Calculations on neutral V(Ba) (site 2 of 2) in Ag1 Au2 Ba6 Pd1 [R3] (30-atom cell) with r2SCAN+SOC yield a density of states within about 0.4 eV of the Fermi energy of 0.699 states/eV per atom. With r2SCAN, we obtain for Cd substituting for Al in Ti3Cu4Al2 [P-3m1] (1 in 8) a density of states within about 0.4 eV of the Fermi energy of 0.434 states/eV per atom, a spin polarization P close to the Fermi level of 2.12 %, a total magnetic moment per cell of 7.344 Bohr magnetons and a maximum spin magnetic moment on a single atom of 0.843 Bohr magnetons.